Calculated properties

1. Be12Ta (I4/mmm), under biaxial strain of +4.5% in the (100) plane, other dimensions fixed: PBEsol density of states within about 0.4 eV of the Fermi energy 0.201 states/eV per atom, average in-plane normal stress (+ tensile, − compressive) 13.89 GPa